Calculated properties

r²SCAN+rVV10 predicts that Pd(001) on top of Ta2O5(100) (remark: this method failed a lab check: a work of adhesion's change between two substrates) has an interfacial work of separation of 1.19 J/m2, an adhesion work (no more than twice the surface energy of the metal) of 1.19 J/m2 and a contact angle θ of 116 deg.
r²SCAN+rVV10 predicts that rhombohedral Bi4Te3(10-14) on top of cubic AlSb(111)B has an interfacial work of separation of 0.763 J/m2, a closest atomic contact across the interface of 2.62 angstrom and an interfacial dipole of -0.355 eV.